First-principles data

orthorhombic F (No. 69), at 2 GPa / PBE0 / calculated E$_{g}$^dir: 6.413 eV